[optB86b-vdW] Au2CuSn (F-43m), at 1.5 GPa: volume = 17.6 Å³/atom
[HSE06] SnSSe, sheet: electron affinity = 4.92 eV